First-principles data

We ran r2SCAN with HSE06 band edges on niobium on the titanium site (NbTi) in Hf3TiO8 (P-1) and found that its unpaired electron count at charge +1 is 0.00 and its unpaired electron count at charge 0 is 1.

When an arsenic self-interstitial (As(i)) in B2AsP (P-4m2) is calculated with r2SCAN with HSE06 band edges, the unpaired electron count at charge +1 is 0.00, the unpaired electron count at charge 0 is 1 and the unpaired electron count at charge -1 is 0.00.